{"formula": "(101) surface of α-cristobalite SiO2 with a single-silanol density of 4.9 nm⁻²", "case": "C atom (in C7H9Ru; bonded to 2 H and 2 C) of the adsorbed product of the step O-H* + Ru(EtCp)(dmpd) → O-Ru(EtCp)* + Hdmpd (dmpd = 2,4-dimethylpentadienyl), at a coverage of 0.61/nm²", "xc": "r2SCAN ΔSCF on r2SCAN+rVV10 geometries", "remark": "not checked against measurements; the product may have lower forms", "core-level C 1s binding-energy shift (relative to C bonded to 2 H and 2 C in gaseous Ru(EtCp)(dmpd)) [eV]": 0.14, "initial-state part of the C 1s shift (relative to C bonded to 2 H and 2 C in gaseous Ru(EtCp)(dmpd)) [eV]": 0.57, "final-state (screening) part of the C 1s shift (relative to C bonded to 2 H and 2 C in gaseous Ru(EtCp)(dmpd)) [eV]": -0.43}